Calculated properties

Al1 Mo3 (space group Pm-3n), W diffusion by exchange with a vacancy, on Mo's site, paired with a vacancy of Mo, rich limits set by the pure elements or spontaneous vacancies, ignoring other compounds; RPBE on r2SCAN geometries (remark: the same calculation in r2SCAN missed its lab check; diffusion in real samples may be far faster); activation energy of diffusion with equilibrium vacancies (Mo-rich): 6.31 eV; activation energy of diffusion with equilibrium vacancies (Al-rich): 6.01 eV
Pd2Si (palladium silicide) (space group P-62m), Re diffusion by exchange with a vacancy, on Pd's site, paired with a vacancy of Pd, rich limits set by the pure elements or spontaneous vacancies, ignoring other compounds; DFT (r2SCAN) (remark: this method missed its lab check; diffusion in real samples may be far faster); activation energy of diffusion with equilibrium vacancies (Pd-rich): 2.78 eV; activation energy of diffusion with equilibrium vacancies (Si-rich): 1.74 eV